Computed values

crystal & space group & case & functional & remark & result \\
\hline
NbNi3 & R-3m & (0001) surface, 6.4 Å film & HSE12 & - & DOS within ~0.2 eV of E$_{F}$ 0.388 states/eV per atom \\
FePt2Ni8 & C2/m & (100) surface, 18.5 Å film & HSE06 & doubtful: the cells may be in different spin or electronic states, so their differences needn't come from the stated change & DOS within ~0.2 eV of E$_{F}$ 0.252 states/eV per atom; spin polarization ratio near the Fermi energy -10.42 %; largest on-site spin moment 3.451 μB \\
Bi$_{2}$AsS(11$\bar{2}$0) & R$\bar{3}$m & d$_{slab}$ = 8.0 Å & TM & - & DOS within ~0.2 eV of E$_{F}$ 0.390 states/eV per atom \\
IrNiGe$_{2}$(110) & Pmc2$_{1}$ & d$_{slab}$ = 9.1 Å & r²SCAN & - & DOS within ~0.2 eV of E$_{F}$ 0.450 states/eV per atom \\
Pd$_{2}$Ni(001) & I4/mmm & d$_{slab}$ = 21.8 Å & LDA & - & DOS within ~0.2 eV of E$_{F}$ 1.654 states/eV per atom; spin polarization ratio near the Fermi energy -61.55 %; largest on-site spin moment 0.822 μB \\
PdNiTe(010) & Pnma & d$_{slab}$ = 7.5 Å & r²SCAN & - & DOS within ~0.2 eV of E$_{F}$ 0.695 states/eV per atom \\
Mg4ZrAg5 & P4/mmm & (110) surface, 9.0 Å film & r²SCAN+SOC & doubtful & DOS within ~0.2 eV of E$_{F}$ 0.571 states/eV per atom \\
Zr$_{2}$CuSi$_{4}$(001) & Cmcm & d$_{slab}$ = 5.5 Å & HSE06 & - & DOS within ~0.2 eV of E$_{F}$ 0.428 states/eV per atom \\
Cs$_{2}$TaI$_{6}$ & Fm$\bar{3}$m & - & optPBE-vdW & - & DOS within ~0.2 eV of E$_{F}$ 1.076 states/eV per atom \\
Mg3Y4Ru2 & P2/m & - & r²SCAN & - & DOS within ~0.2 eV of E$_{F}$ 0.713 states/eV per atom \\
Hf$_{4}$Fe & - & (100) surface slab, about 12 Å thick, with scandium in place of the outermost hafnium & r²SCAN & - & DOS within ~0.2 eV of E$_{F}$ 1.097 states/eV per atom \\
Hf2TaMoSi2 & Pmn21 & (100) surface, 7.0 Å film & LDA & - & DOS within ~0.2 eV of E$_{F}$ 0.708 states/eV per atom \\
NbMoN & P4/nmm & - & r²SCAN+SOC & - & DOS within ~0.2 eV of E$_{F}$ 0.293 states/eV per atom \\
In$_{3}$Ga$_{2}$Te$_{5}$(110) & I4/mmm & d$_{slab}$ = 9.1 Å & r²SCAN & doubtful: the k-mesh, or the interpolation on it, may be too coarse & DOS within ~0.2 eV of E$_{F}$ 0.401 states/eV per atom \\
IrSn$_{4}$(010) & Ccce & d$_{slab}$ = 23.0 Å & r²SCAN+SOC & doubtful & DOS within ~0.2 eV of E$_{F}$ 0.332 states/eV per atom \\
Ag$_{4}$Cu & C2/m & - & HSE06 & - & DOS within ~0.2 eV of E$_{F}$ 0.226 states/eV per atom \\
Hf$_{2}$NiP(010) & P2$_{1}$/m & d$_{slab}$ = 3.6 Å & PBEsol & - & DOS within ~0.2 eV of E$_{F}$ 1.088 states/eV per atom \\
GaAl$_{3}$PSb$_{3}$ & R3m & - & r²SCAN & - & DOS within ~0.2 eV of E$_{F}$ 0.029 states/eV per atom \\
LaFeO$_{3}$(11$\bar{2}$0) & R$\bar{3}$c & d$_{slab}$ = 5.4 Å & PBEsol & - & DOS within ~0.2 eV of E$_{F}$ 0.528 states/eV per atom; largest on-site spin moment 2.801 μB \\
Zr$_{3}$Fe & Cmcm & - & HSE06 & - & DOS within ~0.2 eV of E$_{F}$ 0.908 states/eV per atom \\
MnNb$_{2}$S$_{6}$ & C2/m & 2D form, 2L & r²SCAN & not the ground state & DOS within ~0.2 eV of E$_{F}$ 0.267 states/eV per atom; spin polarization ratio near the Fermi energy -59.43 %; largest on-site spin moment 3.236 μB \\
ZrMnGe(010) & Pnma & d$_{slab}$ = 5.6 Å & PBEsol & - & DOS within ~0.2 eV of E$_{F}$ 0.954 states/eV per atom; spin polarization ratio near the Fermi energy -3.29 %; largest on-site spin moment 3.138 μB \\
HfTiCu(110) & P4/nmm & d$_{slab}$ = 8.6 Å & PBEsol & - & DOS within ~0.2 eV of E$_{F}$ 1.243 states/eV per atom \\
Ca$_{3}$Zn(100) & Pnma & d$_{slab}$ = 11.8 Å & PBEsol & - & DOS within ~0.2 eV of E$_{F}$ 1.121 states/eV per atom \\